Calculated properties

Q: What does r2SCAN+rVV10 with HSE06 band edges give for a bilayer with MoSi₂N₄ on top of PbFI?
A: The conduction band offset of MoSi₂N₄ with respect to PbFI is 0.611 eV.

Task: estimate the r2SCAN+rVV10 with HSE06 band edges result for a bilayer with MoSeTe on top of PdSe₂.
Answer: conduction band offset of MoSeTe with respect to PdSe₂ 0.202 eV

Q: What does r2SCAN+rVV10 with HSE06 band edges give for a bilayer with PtTe₂ on top of MoSe₂?
A: The conduction band offset of PtTe₂ with respect to MoSe₂ is -0.159 eV.

Task: estimate the r2SCAN+rVV10 with HSE06 band edges result for a bilayer with SnSe₂ on top of WTeSe.
Answer: conduction band offset of SnSe₂ with respect to WTeSe -1.042 eV

Q: What does r2SCAN+rVV10 with HSE06 band edges give for arsenene on SnSe?
A: The conduction band offset of arsenene with respect to SnSe is -0.323 eV.

Q: What does r2SCAN+rVV10 with HSE06 band edges give for a bilayer with SnSe₂ on top of PtTeS?
A: The conduction band offset of SnSe₂ with respect to PtTeS is 0.106 eV.

Task: estimate the r2SCAN+rVV10 with HSE06 band edges result for a bilayer with PtTeS on top of PtTe₂ (remark: unreliable, as it has next to no gap).
Answer: conduction band offset of PtTeS with respect to PtTe₂ -0.740 eV

Q: What does r2SCAN+rVV10 with HSE06 band edges give for a bilayer with SnSb₂Te₄ on top of PtTe₂?
A: The conduction band offset of SnSb₂Te₄ with respect to PtTe₂ is -0.466 eV.

Task: estimate the r2SCAN+rVV10 with HSE06 band edges result for GaSe on Mo0.5W0.5Se2.
Answer: conduction band offset of GaSe with respect to Mo₀.₅W₀.₅Se₂ 0.314 eV

Task: estimate the r2SCAN+rVV10 with HSE06 band edges result for PdS2 on HfS2.
Answer: conduction band offset of PdS₂ with respect to HfS₂ 0.844 eV

Q: What does r2SCAN+rVV10 with HSE06 band edges give for Sb2Te2Se on In2Se3-tet?
A: The conduction band offset of Sb₂Te₂Se with respect to In₂Se₃-tet is -0.547 eV.

Q: What does r2SCAN+rVV10 with HSE06 band edges give for a bilayer with GeSe on top of phosphorene?
A: The conduction band offset of GeSe with respect to phosphorene is 0.612 eV.

Task: estimate the r2SCAN+rVV10 with HSE06 band edges result for a bilayer with Mo₀.₇₅W₀.₂₅Se₂ on top of MoTeSe.
Answer: conduction band offset of Mo₀.₇₅W₀.₂₅Se₂ with respect to MoTeSe 0.407 eV

Task: estimate the r2SCAN+rVV10 with HSE06 band edges result for a bilayer with MoTeSe on top of WSeS.
Answer: conduction band offset of MoTeSe with respect to WSeS -0.189 eV

Task: estimate the r2SCAN+rVV10 with HSE06 band edges result for a bilayer with PtTeSe on top of PtSeTe.
Answer: conduction band offset of PtTeSe with respect to PtSeTe -0.555 eV

Task: estimate the r2SCAN+rVV10 with HSE06 band edges result for a bilayer with PtTe₂ on top of HfSeS (remark: unreliable, as it has next to no gap).
Answer: conduction band offset of PtTe₂ with respect to HfSeS 0.643 eV

Task: estimate the r2SCAN+rVV10 with HSE06 band edges result for a bilayer with ZrS₂ on top of ZrSSe.
Answer: conduction band offset of ZrS₂ with respect to ZrSSe -0.051 eV

Q: What does r2SCAN+rVV10 with HSE06 band edges give for MoSeS on WSeS?
A: The conduction band offset of MoSeS with respect to WSeS is -0.332 eV.

Q: What does r2SCAN+rVV10 with HSE06 band edges give for BiOI on GaGeTe?
A: The conduction band offset of BiOI with respect to GaGeTe is -1.157 eV.

Task: estimate the r2SCAN+rVV10 with HSE06 band edges result for a bilayer with PtTeSe on top of HfS₂.
Answer: conduction band offset of PtTeSe with respect to HfS₂ 0.317 eV

Q: What does r2SCAN+rVV10 with HSE06 band edges give for a bilayer with Mo₀.₅W₀.₅Te₂ on top of MoSe₂?
A: The conduction band offset of Mo₀.₅W₀.₅Te₂ with respect to MoSe₂ is 0.122 eV.

Task: estimate the r2SCAN+rVV10 with HSE06 band edges result for a bilayer with GaGeTe on top of phosphorene.
Answer: conduction band offset of GaGeTe with respect to phosphorene 0.026 eV

Task: estimate the r2SCAN+rVV10 with HSE06 band edges result for WTeSe on WS2.
Answer: conduction band offset of WTeSe with respect to WS₂ -0.100 eV

Task: estimate the r2SCAN+rVV10 with HSE06 band edges result for a bilayer with MoSTe on top of ZrS₂ (remark: unreliable, as it has next to no gap).
Answer: conduction band offset of MoSTe with respect to ZrS₂ 1.252 eV

Task: estimate the r2SCAN+rVV10 with HSE06 band edges result for a bilayer with WSeS on top of PtTeSe.
Answer: conduction band offset of WSeS with respect to PtTeSe 0.515 eV

Q: What does r2SCAN+rVV10 with HSE06 band edges give for MoSe2 on PbFI?
A: The conduction band offset of MoSe₂ with respect to PbFI is 0.407 eV.

Task: estimate the r2SCAN+rVV10 with HSE06 band edges result for a bilayer with MoTe₂ on top of antimonene.
Answer: conduction band offset of MoTe₂ with respect to antimonene -0.349 eV

Task: estimate the r2SCAN+rVV10 with HSE06 band edges result for a bilayer with BiOI on top of MoSi₂N₄.
Answer: conduction band offset of BiOI with respect to MoSi₂N₄ -1.205 eV

Q: What does r2SCAN+rVV10 with HSE06 band edges give for a bilayer with SbI₃ on top of GaSe?
A: The conduction band offset of SbI₃ with respect to GaSe is -0.675 eV.

Task: estimate the r2SCAN+rVV10 with HSE06 band edges result for HfSSe on WTe2 (remark: unreliable, as it has next to no gap).
Answer: conduction band offset of HfSSe with respect to WTe₂ -1.100 eV

Task: estimate the r2SCAN+rVV10 with HSE06 band edges result for a bilayer with HfSeS on top of HfS₂.
Answer: conduction band offset of HfSeS with respect to HfS₂ 0.145 eV

Task: estimate the r2SCAN+rVV10 with HSE06 band edges result for a bilayer with Mo₀.₅W₀.₅S₂ on top of PtSe₂.
Answer: conduction band offset of Mo₀.₅W₀.₅S₂ with respect to PtSe₂ 0.142 eV